ordered AlSb<sub>0.25</sub>As<sub>0.75</sub> (No. 215); DD-RSH-CAM with spin-orbit coupling; theoretical excess of the smallest direct bandgap over the fundamental bandgap at the DD-RSH-CAM level 0.00 eV
Cs<sub>2</sub>AgLuCl<sub>6</sub> (No. 225); DD-RSH-CAM with spin-orbit coupling; theoretical excess of the smallest direct bandgap over the fundamental bandgap at the DD-RSH-CAM level 0.69 eV
Ga<sub>2</sub>S<sub>3</sub> (No. 44); DD-RSH-CAM with spin-orbit coupling; theoretical excess of the smallest direct bandgap over the fundamental bandgap at the DD-RSH-CAM level 0.13 eV
GaAlTe2 (P-6m2); DD-RSH-CAM with spin-orbit coupling; theoretical excess of the smallest direct bandgap over the fundamental bandgap at the DD-RSH-CAM level 0.66 eV
CsAgHfSe<sub>3</sub> (No. 11); DD-RSH-CAM with spin-orbit coupling; theoretical excess of the smallest direct bandgap over the fundamental bandgap at the DD-RSH-CAM level 0.06 eV
ScAlO<sub>3</sub> (No. 161); DD-RSH-CAM; theoretical excess of the smallest direct bandgap over the fundamental bandgap at the DD-RSH-CAM level 0.16 eV
Li4Cd2P2Se (P-3m1); DD-RSH-CAM with spin-orbit coupling; theoretical excess of the smallest direct bandgap over the fundamental bandgap at the DD-RSH-CAM level 0.00 eV
Ga2HfS4 (P3m1); DD-RSH-CAM with spin-orbit coupling; theoretical excess of the smallest direct bandgap over the fundamental bandgap at the DD-RSH-CAM level 1.01 eV
LiY2AgTe4 (P-4); DD-RSH-CAM with spin-orbit coupling; theoretical excess of the smallest direct bandgap over the fundamental bandgap at the DD-RSH-CAM level 0.00 eV
ordered Mg<sub>0.5</sub>Zn<sub>0.5</sub>O (No. 141); DD-RSH-CAM with spin-orbit coupling; theoretical excess of the smallest direct bandgap over the fundamental bandgap at the DD-RSH-CAM level 0.85 eV
Li<sub>6</sub>Ca<sub>3</sub>MgP<sub>2</sub>N<sub>8</sub> (No. 1); DD-RSH-CAM; theoretical excess of the smallest direct bandgap over the fundamental bandgap at the DD-RSH-CAM level 0.14 eV
SrLuMgGa<sub>2</sub>Se<sub>6</sub>F (No. 149); DD-RSH-CAM with spin-orbit coupling; theoretical excess of the smallest direct bandgap over the fundamental bandgap at the DD-RSH-CAM level 0.36 eV
Ca<sub>2</sub>PN<sub>3</sub> (No. 64); DD-RSH-CAM; theoretical excess of the smallest direct bandgap over the fundamental bandgap at the DD-RSH-CAM level 0.04 eV
CdI (P-3m1); DD-RSH-CAM with spin-orbit coupling; theoretical excess of the smallest direct bandgap over the fundamental bandgap at the DD-RSH-CAM level 0.00 eV
SiTeS (Cc); DD-RSH-CAM with spin-orbit coupling; theoretical excess of the smallest direct bandgap over the fundamental bandgap at the DD-RSH-CAM level 0.34 eV
CdGa<sub>2</sub>GeN<sub>4</sub> (No. 121); DD-RSH-CAM with spin-orbit coupling; theoretical excess of the smallest direct bandgap over the fundamental bandgap at the DD-RSH-CAM level 0.00 eV
Li<sub>2</sub>Ca<sub>2</sub>MgSn<sub>2</sub>Te<sub>6</sub> (No. 166); DD-RSH-CAM with spin-orbit coupling; theoretical excess of the smallest direct bandgap over the fundamental bandgap at the DD-RSH-CAM level 0.11 eV
pseudocubic CdIn<sub>2</sub>Se<sub>4</sub>; DD-RSH-CAM with spin-orbit coupling; theoretical excess of the smallest direct bandgap over the fundamental bandgap at the DD-RSH-CAM level 0.00 eV
B<sub>14</sub>As<sub>3</sub>P<sub>11</sub> (No. 156); DD-RSH-CAM with spin-orbit coupling; theoretical excess of the smallest direct bandgap over the fundamental bandgap at the DD-RSH-CAM level 1.77 eV
K2ScSbSe4 (R-3m); DD-RSH-CAM with spin-orbit coupling; theoretical excess of the smallest direct bandgap over the fundamental bandgap at the DD-RSH-CAM level 0.52 eV
Bi2SiO4(SO4) (I-4); DD-RSH-CAM with spin-orbit coupling; theoretical excess of the smallest direct bandgap over the fundamental bandgap at the DD-RSH-CAM level 0.00 eV
Zn<sub>9</sub>O<sub>8</sub>F<sub>2</sub> (No. 115); DD-RSH-CAM with spin-orbit coupling; theoretical excess of the smallest direct bandgap over the fundamental bandgap at the DD-RSH-CAM level 0.00 eV
Yb<sub>2</sub>ScTaO<sub>6</sub> (No. 146); DD-RSH-CAM with spin-orbit coupling; theoretical excess of the smallest direct bandgap over the fundamental bandgap at the DD-RSH-CAM level 0.02 eV
Te17Se12 (P1); DD-RSH-CAM with spin-orbit coupling; theoretical excess of the smallest direct bandgap over the fundamental bandgap at the DD-RSH-CAM level 0.05 eV